Formula, System, Theory, Remark, Result
alpha-quartz SiO2, "hafnium–oxygen defect pair (Hf_Si–O_i), charge +2, spin 1, about C1 symmetry, nucleus: O with 2 Si at 1.61 to 1.62 Å, 2.57 Å from the atom with the most spin", r²SCAN on HSE06 geometries, in a test radical the isotropic part was over 25% off the all-electron value, isotropic ¹⁷O HFCC -2.83 MHz; uniaxial hyperfine constant b of the oxygen-17 nucleus (A∥ = a + 2b) -2.04 MHz
"indium gallium oxide (amorphous, 2 In per 1 Ga)", "In atom (bonded to 4 O; to 6 O without the defect; 2.39 Å from the defect) at interstitial H (charge -1; as a hydroxyl; nearest metals Ga at 2.3 Å, In at 2.4 Å, In at 2.5 Å, In at 2.7 Å and In at 2.8 Å)", r2SCAN, "not checked against measurements; a learned potential made the glass; it may ionize in a larger cell; metals trap two of the electrons, and in HSE06 such forms are almost never as stable as charge +1; without the cell's charged background, about 0.2 eV higher per unit of positive charge; with the core hole its sign may differ", initial-state In 1s binding energy relative to the average for indium in the defect-free film 0.35 eV; initial-state chemical shift of the In 1s XPS binding energy from the same atom's defect-free value -0.27 eV
aqueous cleavage of the Si-O bond of Si(SiH3)3-OH (a cluster model of silicon) by acid hydrolysis with H3O⁺, "3 extra explicit H2O, [etchant] = 1 M, associative pathway", LC-ωPBE-D3(BJ)/SMD//B3LYP-D4, "this method missed its lab check; no saddle was found, so a constrained structure stands in for it; probably too high, as the hydronium must stay beside the bond", ΔG‡(TS2) with respect to the separated reactants for Si–O bond scission at 25 °C 74.2 kJ/mol
adsorbate-free Ir (111) facet, "N atom (in C8H20N2Si; bonded to H, C and Si) of reacted SiH2(NHtBu)2 (split into C8H20N2Si (on Ir) and 2 × H (on Ir)), coverage 0.63 × 10¹⁴ cm⁻²", r²SCAN ΔSCF on r²SCAN+rVV10 geometries, not checked against measurements; other products may be lower, "core-level N 1s binding-energy shift (relative to N bonded to H, C and Si in gaseous SiH2(NHtBu)2, after adding the adsorbate-free surface's work function) -0.31 eV; initial-state part of the N 1s shift (relative to N bonded to H, C and Si in gaseous SiH2(NHtBu)2, after adding the adsorbate-free surface's work function) 1.81 eV; final-state (screening) part of the N 1s shift (relative to N bonded to H, C and Si in gaseous SiH2(NHtBu)2, after adding the adsorbate-free surface's work function) -2.12 eV"